DFT results

Crystal & Symmetry & Case & Theory & Remark & Result \\
\hline
RbSTl & P3m1, no. 156 & N at the S position, 1 out of 9 & DFT (PBEsol) & - & substitution energy E_sub 4.13 eV \\
MoNb2 (001) & I4/mmm, no. 139 & 9.7 Å thick & MS-B86bl & - & theoretical VBM–CBM gap 0.00 eV \\
MoS6WZr & - & freestanding sheet & HSE06 hybrid DFT & - & theoretical widest gap in the density of states around EF 0.923 eV; theoretical energy gap between occupied and unoccupied states 0.799 eV \\
Al2OTi6 (0001) & P-3m1, no. 164 & 9.3 Å thick & vdW-DF-C09 & doubtful: it includes the strain energy of another functional's geometry & γ_surf 2.66 J/m^2 \\
Sr2LuNbO6 & P21/c & neutral Lu vacancy, 40-atom cell & DD-RSH-CAM & doubtful & theoretical widest gap in the density of states around EF 2.326 eV \\
Sr2HfPbO6 & P21/c & Cl substituting for O (site 2 of 3), 1 in 24 & HSE06 hybrid DFT & - & theoretical widest gap in the density of states around EF 2.419 eV; theoretical energy gap between occupied and unoccupied states 0.000 eV \\
H4N2Sr & Fddd, no. 70 & Lu at the Sr position, 1 out of 4 & DD-RSH-CAM & - & theoretical energy gap between occupied and unoccupied states 0.000 eV \\
Al2Se2Te & Immm & - & DFT (PBEsol) & - & V/N 23.6 Å³ per atom \\
Ag6InGa8 & R-3 & neutral In-on-Ga antisite (10-fold site), 30-atom cell & r2SCAN meta-GGA & - & mean radial displacement of the defect's first coordination shell (positive outward) 0.086 Å; max. displacement of host atoms 0.208 Å \\
chalcopyrite MgP2Si & - & Sc at the Mg position, 1 out of 16 & DFT (PBEsol) & - & substitution energy E_sub 0.15 eV \\
GeSe & R-3m, no. 166 & freestanding sheet, layer count 3 & LDA (VWN) & - & effective mass of electrons 0.27 m_e \\
PtN2 & Pa-3 & - & SCAN & - & theoretical widest gap in the density of states around EF 1.788 eV; theoretical energy gap between occupied and unoccupied states 1.788 eV \\
ordered NbW0.5Mo0.5C2 (11-20) & P3m1, no. 156 & 4.4 Å thick & DFT (PBEsol) & - & vacuum work function 4.10 eV \\
ordered Mg0.5Zn0.5Ga2Se3Te & C2, no. 5 & - & r2SCAN meta-GGA & - & effective mass of electrons 0.18 m_e \\
AuFeZn & P4/nmm, no. 129 & - & HSE06 hybrid DFT & - & net magnetic moment μ 0.95 μB per atom \\
Ta2Se3Te & P-6m2 & Cl substituting for Se (site 3 of 3), 1 in 18 & DFT-LDA & - & density of states within about 0.4 eV of the Fermi energy 0.734 states/eV per atom \\